Calculated properties

Calculations on Ti₄CO₅ (space group C2/m) with GGA-PBEsol yield a calculated band gap of 0.00 eV.
With GGA-PBEsol, we obtain for Pt₂Ni₃U (space group Imm2) (remark: doubtful) a density of states within about 0.4 eV of the Fermi level of 1.294 states/eV per atom and an energy of mixing from UPt5 and UNi5 in the F-43m structure of -0.570 meV/atom.
With N12, we obtain for HfCu₂Tl₂S₄ (010) (space group C2/m) (3.7 Å slab) a calculated smallest direct gap of 1.033 eV.
With GGA-PBEsol, we obtain for Cu₃K₂Ge₅O₁₄ (space group P1̄) a largest spin moment on one atom of 0.615 μB.
With HSE, we obtain for Cu incorporated on the Al sublattice in AlPt₃ (space group I4/mcm) (substituted fraction x = 1/8) a density of states within about 0.4 eV of the Fermi level of 0.458 states/eV per atom.
Calculations on a neutral missing Fe atom in FeTa₃ (space group Pm3̄n) (in the iron-rich limit, using a cell of 32 atoms) with PET-OMat-S (machine-learned potential) yield a formation energy of 2.80 eV.
Calculations on PbY₃GeSi₂ (space group P1̄) with GGA-PBEsol yield a volume of 22.2 Å³/atom.
Calculations on a neutral P-on-S antisite in Zr4P3S (space group R-3m) (32-atom cell, from the pure elements) with r2SCAN+SOC (remark: doubtful: it includes the strain energy of another functional's geometry) yield a formation energy of 0.25 eV.
Calculations on Mn₂Pt₃Co₄ (space group C2/m) with HSE yield a calculated band gap of 0.00 eV.
Calculations on Na substituting for Zn in rock-salt ZnO (space group Fm-3m) (1 in 27) with r²SCAN yield a lattice constant a of 4.270 Å, a mean distance from the doped site to its 6 nearest neighbours of 2.244 Å and a change in volume per atom of 0.188 %.
Calculations on a (11-20) film of CoFeMn₂ (~7 Å thick, outermost Mn replaced by Cr) with DFT-LDA (remark: doubtful) yield a magnetic moment of 0.78 μB/atom.
With v2-sregTM, we obtain for the (010) surface of Sc6Te3SeS2 (space group C2/m) (5.8 Å film) a work function of 3.23 eV.